First-principles data

InBi2GaO6 (R3) was studied in PBE+D3(BJ) (remark: doubtful: it includes the strain energy of another functional's geometry), where its energy of mixing from In3GaO6 and Bi3GaO6 in the R3 structure equals -42.69 meV/atom.